Computed values

When a single Au adatom on bare α-Al2O3(0001) is calculated with transition-state theory on HSE06//r2SCAN+rVV10 with r2SCAN+rVV10's prefactor (remark: the same calculation in r2SCAN+rVV10 missed its lab check on barriers), the single-path hopping rate in the most favorable direction at 25 °C is 8.7e+07 s⁻¹, the single-path hopping rate in the most favorable direction at 100 °C is 6.2e+08 s⁻¹, the single-path hopping rate in the most favorable direction at 250 °C is 5.8e+09 s⁻¹ and the single-path hopping rate in the most favorable direction at 400 °C is 2e+10 s⁻¹.
We ran DD-PBE0 on HSE06 geometries on S on O's site in InGaZnO4 (space group P2/m) (Ga and Zn ordered in rows, charge +3, spin 1/2, on the O site with 3 In and 1 Zn at a mean 2.12 Å, about C1 symmetry, nucleus: Ga with 5 O at 1.86 to 2.15 Å, 4.13 Å from the atom with the most spin) (remark: this charge is never the stable one; the isotropic part lacks core polarization) and found that its ⁶⁹Ga isotropic hyperfine coupling is -4.43 MHz and its ⁶⁹Ga anisotropic hyperfine parameter b (A∥ = a + 2b) is -0.22 MHz.